{"formula": "Ba10GdY4Cu15O35", "sg": "Pmmm", "xc": "DFT (r2SCAN)", "density [g/cm³]": 6.55, "energy above competing phases [meV/atom]": 9, "cohesive energy [eV/atom]": 5.11, "states at Fermi level [per eV per atom]": 0.20}
{"formula": "Fe1 Pd15 Sn4", "sg": "P4/mmm", "xc": "DFT (r2SCAN)", "density [g/cm³]": 11.25, "energy above competing phases [meV/atom]": 11, "cohesive energy [eV/atom]": 4.38, "states at Fermi level [per eV per atom]": 0.39}